Simulation summary

DFT (r2SCAN) run on Au grain-boundary diffusion in the Σ = 11 (113)[1-10] symmetric tilt GB of FCC Rh (remark: this method missed its lab check) finished: energy barrier for migration along [1-10] of the pair formed by Au on a Rh site and a Rh vacancy = 1.20 eV, energy barrier for migration along [33-2] of the pair formed by Au on a Rh site and a Rh vacancy = 2.01 eV